First-principles data

## ferroelectric orthorhombic hafnium(IV) oxide, substitutional W on the Hf site, q = +1, S = 1/2, approximately C1 symmetry
HSE results
remark: the electron may be partly the host's own
net spin on all the Hf atoms: 0.03 electrons
net spin on all the O atoms: 0.21 electrons
net spin on all the W atoms: 0.76 electrons